DFT results

- single Co adatom on Cu(100) with 0.25 ML Ta substituted into the top layer: r²SCAN+rVV10 (remark: not checked against measurements; a lower route may have been missed; the adatom is metastable, as it's lower once it enters or rearranges the surface; it may sink or react before it hops; the adatom is partly embedded, or the surface buckles under it; the added element's arrangement is assumed) activation energy for adatom hopping along the easiest direction 0.621 eV
- lone Mn ad-atom on Au(100): DFT-PBEsol (remark: the same calculation in r2SCAN+rVV10 missed its lab check on barriers) activation energy for adatom hopping along the easiest direction 0.884 eV, barrier for replacement of a surface-layer atom by the adatom (exchange process) 0.269 eV
- one adsorbed Ti atom on a (111)-oriented Ag substrate compressed by 1.5% along both in-plane directions: DFT-PBEsol (remark: not checked against measurements) activation energy for adatom hopping along the easiest direction 0.021 eV
- lone Na ad-atom on Pd(111): r²SCAN+rVV10 (remark: this method missed its lab check on barriers; the slab's magnetism may be an artefact) activation energy for adatom hopping along the easiest direction 0.020 eV
- single niobium adatom on a bare ZrN(100) surface: RPBE (remark: the same calculation in r2SCAN+rVV10 missed its lab check on barriers; the program warned about an electronic state) activation energy for adatom hopping along the easiest direction 1.142 eV
- single Cr adatom on monolayer h-BN: HSE06//r²SCAN+rVV10 (remark: the same calculation in r2SCAN+rVV10 missed its lab check on barriers) activation energy for adatom hopping along the easiest direction 0.007 eV
- one cobalt adatom on a 1×1 commensurate niobium overlayer two atomic layers thick on Mo(110): DFT-PBEsol (remark: not checked against measurements; functionals disagree on its spin; the added element's arrangement is assumed) activation energy for adatom hopping along the easiest direction 0.427 eV